Calculated properties

Calculations on RuLuNaH₆ (F-43m) with AM05 yield a lowest optical phonon at the zone centre (negative if imaginary) of 144.8 cm⁻¹.
Calculations on Sr3OS2 (P-3m1) with r²SCAN yield a lowest optical phonon at the zone centre (negative if imaginary) of 82.20 cm⁻¹.
With PBEsol, we obtain for cesium hexafluoroosmate(V) (R-3m) (with the lattice vectors of FrOsF₆) a lowest optical phonon at the zone centre (negative if imaginary) of 10.15 cm⁻¹.
Calculations on silicon phosphide (C2/m) (under uniaxial strain of +3% in the [010] direction, other dimensions fixed) with rVV10 yield a lowest optical phonon at the zone centre (negative if imaginary) of 93.80 cm⁻¹.
With PBEsol, we obtain for Al₃NiPtPdZr₃ (P-6) a lowest optical phonon at the zone centre (negative if imaginary) of 118.2 cm⁻¹.
With WC, we obtain for RbCl₂ (I4/mmm) a lowest optical phonon at the zone centre (negative if imaginary) of 23.48 cm⁻¹.
With PET-MAD-S 1.6 (machine-learned potential), we obtain for Mo₂VTa₂ (R-3m) a lowest optical phonon at the zone centre (negative if imaginary) of 124.0 cm⁻¹.
With PBEsol, we obtain for CsLaTeSe (R3m) a lowest optical phonon at the zone centre (negative if imaginary) of 50.68 cm⁻¹, a mean electronic relative permittivity of 5.975, a long-wavelength refractive index (mean over directions) of 2.444 and a birefringence (extraordinary less ordinary index) of -0.268.